DFT results

formula; space group; method; remark; direction-averaged hole mass mh (harmonic mean) [m₀]
tetragonal Ag2TlNbO4; I-42m; r²SCAN; doubtful: it relaxed to a cell whose proportions differ from the given one's by over 8%; 1.669